Crystal; Symmetry; Case; Functional; Volume [Å³ per atom]
Ga4TeSe3; P3m1; uniaxially strained by -2.4% along [11-20]; PBE+D3(BJ); 25.6